First-principles data

m-ZrO2 (001) slab in vacuum (P21/c, 6 cation layers), p(2×1), clean surfaces, 1 Si on Zr sites per 54 Å², dopants in the top cation layer by PBEsol on r²SCAN+rVV10 geometries (remark: not checked against measurements) => ΔE_sol (reactant α-cristobalite, product m-ZrO2) -0.702 eV per Si, change in vacuum-level offset upon doping (face nearer the dopants minus far face) -0.21 eV